LiPd7 [Fm-3m, no. 225]; DFT (LDA); electronic density of states near the Fermi level (within about 0.2 eV): 1.441 states/eV per atom
Ga2InMn2 [Cmmm, no. 65]; AM05 (remark: not the ground state); electronic density of states near the Fermi level (within about 0.2 eV): 0.716 states/eV per atom; spin polarization near the Fermi level: -36.70 %; maximum atom-resolved spin moment: 2.828 μ_B
Cs2WBr6 [Fm-3m]; AM05 (remark: doubtful: a missing or small moment may come from starting with too little spin, or none); electronic density of states near the Fermi level (within about 0.2 eV): 1.239 states/eV per atom
Ni2Te [Cmcm], +0.5% biaxial strain in the (010) plane; DFT-r2SCAN; electronic density of states near the Fermi level (within about 0.2 eV): 1.067 states/eV per atom
HfSiCSn [P3m1], on the lattice of GeSiCSn; optB88-vdW; electronic density of states near the Fermi level (within about 0.2 eV): 0.163 states/eV per atom; mean carrier speed at the Fermi energy: 5.704 10⁵ m/s
AlPt5P [P4/mmm, no. 123]; DFT (LDA); electronic density of states near the Fermi level (within about 0.2 eV): 0.145 states/eV per atom
ordered YFe2Si1.5Ge0.5 [Amm2, no. 38], (001) biaxial strain, ε = -1.2%; WC; electronic density of states near the Fermi level (within about 0.2 eV): 0.916 states/eV per atom
SnAg5 [P-62m, no. 189]; DFT-PBEsol; electronic density of states near the Fermi level (within about 0.2 eV): 0.307 states/eV per atom